Computed values

* IrRu2Si3 in P4/mmm, No. 123: PET-OMat-S (machine-learned potential) VRH shear modulus G 69.27 GPa, VRH-averaged elastic modulus E 189.7 GPa, elastic stiffness constant C11 310.3 GPa, elastic stiffness constant C12 243.3 GPa, elastic stiffness constant C13 172.6 GPa, elastic stiffness constant C33 380.3 GPa
* Ba2Au3Ga in Pmm2: DFT-r2SCAN DOS within ~0.2 eV of EF 0.546 states/eV per atom
* F4MoN2 in P-1, No. 2, at a pressure of 2 GPa: DFT-HSE06 calculated band-gap energy 2.09 eV
* Au4BiSb3Sr4 in P-43m, No. 215: DFT-r2SCAN DOS within ~0.4 eV of EF 0.089 states/eV per atom, highest Gamma-point phonon wavenumber of the calculated cell 149.2 cm-1, enthalpy of mixing ΔH_mix from the F-43m end members SrAuBi and SrAuSb 1.477 meV/atom
* ZrCoNiZn in F-43m, +1% uniaxial strain along [111], other dimensions held: DFT-HSE06 DOS within ~0.2 eV of EF 0.663 states/eV per atom, Fermi-surface average of vF 3.939 10⁵ m/s, elastic strain energy 1.140 meV/atom, uniaxial stress (tension positive) 2.583 GPa
* CdHgSTe in P3m1, No. 156: DFT-r2SCAN highest Gamma-point phonon wavenumber of the calculated cell 242.2 cm-1
* BCuHg2S2Se2 in Pmn21, No. 31: DFT-PBEsol calculated smallest valence-to-conduction band gap at the same k-point 0.199 eV
* AgAuGeTe4Zn in I-4, No. 82: DFT-HSE06 (remark: doubtful: it includes the strain energy of another functional's geometry) E_f -0.25 eV per atom